Computed values

PBEsol ΔSCF on r2SCAN+rVV10 geometries run on bare m-HfO2(001) surface, C atom (in C3H10NSi; bonded to 3 H and Si; one of 3 alike) of reacted SiMe3(NHSiMe3) (split into C3H10NSi (on Hf) and C3H9Si (on O)), adsorbed at a surface density of 0.95 × 10¹⁴ per cm² (remark: not checked against measurements; the surface is metastable, as it has a lower form; other products may be lower) finished: core-level C 1s binding-energy shift (relative to C bonded to 3 H and Si in gaseous SiMe3(NHSiMe3)) = -0.52 eV
PBEsol ΔSCF on r2SCAN+rVV10 geometries run on low-cristobalite SiO2 (101) facet terminated by single silanols at 4.9/nm², C atom (bonded to H, 2 C and Y; one of 12 alike) of intact adsorbed Y(MeCp)3, adsorbed at a surface density of 0.61 × 10¹⁴ per cm² (remark: not checked against measurements) finished: core-level C 1s binding-energy shift (relative to C bonded to H, 2 C and Y in gaseous Y(MeCp)3, a mean over 12 such atoms) = -0.45 eV
HSE06 ΔSCF on r2SCAN+rVV10 geometries run on clean β-Si3N4(0001) surface, C atom (bonded to 2 H, N and C; C-N 1.50 Å, C-C 1.52 Å) of intact adsorbed Zr(NEtMe)4, adsorbed at a surface density of 0.67 × 10¹⁴ per cm² (remark: not checked against measurements; the surface is metastable, as it has a lower form; partly dissociated, with a bond stretched by over 18%) finished: C 1s core-electron binding-energy shift referenced to the C with 2 H, N and C neighbours in gas-phase TEMAZr = -0.15 eV
r2SCAN ΔSCF on r2SCAN+rVV10 geometries run on bare Ir(111), C atom (in C2CoNO3; bonded to O and Co, and to Ir of the surface) of reacted Co(CO)3(NO) (split into C2CoNO3 (on Ir) and CO (on Ir)), coverage 0.98 per nm² (remark: not checked against measurements; other products may be lower) finished: C 1s BE shift (adsorbate-free surface WF added, ref. C bound to O and Co in Co(CO)3(NO) gas) = -2.76 eV, initial-state part of the C 1s shift (relative to C bonded to O and Co in gaseous Co(CO)3(NO), after adding the adsorbate-free surface's work function) = 0.30 eV, final-state (screening) part of the C 1s shift (relative to C bonded to O and Co in gaseous Co(CO)3(NO), after adding the adsorbate-free surface's work function) = -3.06 eV
PBEsol ΔSCF on r2SCAN+rVV10 geometries run on amorphous Al2O3 with 7.2 OH groups/nm², C atom (in a molecule with no bond to the surface; bonded to 2 H and 2 C; one of 2 alike) of intact adsorbed tricarbonyl(1,3-cyclohexadiene)ruthenium, adsorbed at a surface density of 0.90 × 10¹⁴ per cm² (remark: not checked against measurements; one small patch, and a learned potential made the glass; the surface is metastable, as it has a lower form) finished: core-level C 1s binding-energy shift (relative to C bonded to 2 H and 2 C in gaseous Ru(chd)(CO)3) = -0.71 eV
PBEsol ΔSCF on r2SCAN+rVV10 geometries run on Ru(0001) with one fcc-bound H atom per top-layer Ru atom, C atom (in C16H41HfN4, which has no bond to the surface; bonded to 3 H and C; one of 8 alike) of reacted Hf(NEt2)4 (turned into C16H41HfN4 (with H from the slab, with no bond to the surface)), adsorbed at a surface density of 0.63 × 10¹⁴ per cm² (remark: not checked against measurements; other products may be lower; the hole is probably overscreened in this small cell) finished: core-level C 1s binding-energy shift (relative to C bonded to 3 H and C in gaseous Hf(NEt2)4, after adding the adsorbate-free surface's work function) = 0.21 eV
r2SCAN ΔSCF on r2SCAN+rVV10 geometries run on Si(100)-(2×1), with one H on each dimer atom, C atom (in C8H18N2Ni; bonded to 2 N and C) of the adsorbed product of the step Si-H* + Ni(iPr-amd)2 → Si-Ni(iPr-amd)* + HiPr-amd (iPr-amd = N,N'-diisopropylacetamidinato), coverage 0.85 per nm² (remark: not checked against measurements; the product may have lower forms; less sure, as electrons probably drifted into a level that the hole pulls down) finished: C 1s binding energy shift relative to C bonded to 4 H in gas-phase CH4 = 0.33 eV, final-state component ΔE_final of the C 1s shift from C bonded to 4 H in CH4 gas = -3.14 eV